DFT results

hexagonal CuAgRbCsTe2 (space group P-6m2), periodic 2/2 multilayer / vdW-DF-cx / calculated E_gap: 0.63 eV